Calculated properties

| Formula | Symmetry | Case | Method | Remark | Result |
|---|---|---|---|---|---|
| Y3ScO6(14-50) surface | R-3, no. 148 | O termination above Y3O5, from the bulk band edges | hybrid DFT (HSE06) | - | EA -0.32 eV |
| Mg2C3 | Pnnm, no. 58 | point defect P_{C}, 4g (0.21, 0.88, 0), in the defect's most favourable growth limit | r2SCAN with HSE06 band edges | further charges may be stable | energy of formation for net charge +1 with the electron chemical potential at the VBM 1.40 eV; energy of formation for net charge -1 with the electron chemical potential at the VBM 5.29 eV |
| HfGe2O6 | C2/c, no. 15 | point defect Al_{Hf} | r2SCAN with HSE06 band edges | - | emission FWHM at 300 K for electron capture in charge state 0 0.77 eV |
| AsS2 | P21, no. 4 | point defect Se_{S}, crystallographic site 2a located at 0.4, 0.82, 0.25 | r2SCAN+rVV10 with HSE06 band edges | - | ZPL for capture of a valence-band hole (initial charge state -2) 1.67 eV; reorganization energy for hole capture by the q = -2 defect 0.60 eV; mean phonon energy ħω for hole capture at q = -2 16 meV; lower bound on the Huang–Rhys factor S for hole capture in charge state -2 36.7; classical hole capture barrier (q = -2) 0.48 eV; vertical emission energy for radiative hole capture by the -2 state 1.07 eV |
| Heusler YAu2In | Fm-3m, no. 225 | point defect V_{Au}⁰, gold-rich environment | DFT (r2SCAN) | - | E_f (unrelaxed) 0.93 eV |
| 4H-SiC | P63mc, no. 186 | point defect O_{C} | hybrid DFT (HSE06) | shallow levels aren't counted | highest thermodynamically stable charge state 2 e; min. stable charge state 0 e |
| NdFe3(BO3)4 | R32 | (01-12) surface, ending in half a plane of O over FeB, half a plane of O and O | r2SCAN+U | - | Δz of surface O (positive away from the slab center) -0.30 Å |
| hexagonal BN | - | (N_{B} + N_{B}) complex | DFT (r2SCAN) | the host may rearrange around N_B–N_B(-1) | ε(0/−) − E_v 3.95 eV |
| Al7BN8 | Cm, no. 8 | point defect C_{i} | DD-RSH-CAM | - | ε(−/2−) − E_v 4.42 eV; E_c − ε(−/2−) 1.54 eV |
| C | Fd-3m, no. 227 | (C_{i} + S_{C}) complex | DFT (r2SCAN) | the host may rearrange around S_C–C_i(0) | complex binding energy (energy released on pairing) for S_{C}⁰ + C_{i}⁰ ⇌ (S_{C}-C_{i})⁰ 5.75 eV |
| InAl3P4 | P-43m, no. 215 | point defect Si_{Al} | DD-RSH-CAM | - | ε(+/0) − E_v 2.48 eV; E_c − ε(+/0) 0.08 eV |
| CsFe3(SeO3)2F6 | P-3m1 | (11-22) surface, ending in O over half a plane of F, O, half a plane of Se, Fe, half a plane of F, F, O, O, CsFe and O, from the bulk band edges | hybrid DFT (HSE06) | - | valence band maximum below the vacuum level 8.56 eV |